Simulation summary

Ti<sub>2</sub>Pt<sub>2</sub>Pd(100) (P4/mbm, No. 127), 14.6 Å film by r2SCAN+SOC (remark: doubtful: it includes the strain energy of another functional's geometry) => surface formation energy 2.1 J/m2
Lu3NiAl3Ge2 (P-62m) by r²SCAN => lattice parameter along the a axis 6.798 Å, cell length c 4.075 Å, density ρ 8.244 g/cm^3, mean NN distance 2.652 Å, average distance from Lu to its 11 nearest neighbors 3.031 Å
ordered Sn<sub>0.6</sub>Ge<sub>0.4</sub> (F222, No. 22), point defect Al<sub>Sn</sub> (site 2 of 3), 1 in 18 by LDA => N(E) within ~0.4 eV of E<sub>F</sub> 0.134 states/eV per atom
PdAuIn4 (P4/mmm), (101) surface, 11.1 Å film by r²SCAN => surface formation energy 0.8 J/m2